First-principles data

Crystal, Space group, Case, Theory, Remark, Result
alpha-Al2O3, R-3c, "Ge on Al's site next to Si on Al's site, charge -1, spin 1/2, about C3 symmetry, nucleus: Al with 6 O at 1.87 to 2.07 Å, 2.87 Å from the atom with the most spin", PBEsol on HSE06 geometries, this charge is never the stable one; the isotropic part lacks core polarization, isotropic ²⁷Al hyperfine coupling a 64.5 MHz; axial ²⁷Al hyperfine coupling b (A∥ = a + 2b) 5.62 MHz
α-cristobalite SiO2(101) surface with 4.9 single silanol groups per nm², -, "band of the symmetric C-H stretch of CH3 bonded to N (one mode per cell) at the reacting site before the step O-Hf(NEtMe)(OH)2* + H2O → O-Hf(OH)3* + HNEtMe (earlier: Hf(NEtMe)4 binds at O-H and loses NEtMe as HNEtMe, then H2O replaces the grafted group's NEtMe with OH, releasing HNEtMe (twice)), 1.6 nm² cell", rev-vdW-DF2, not checked against measurements, "infrared intensity (per cell, field normal to the surface) 42 km/mol"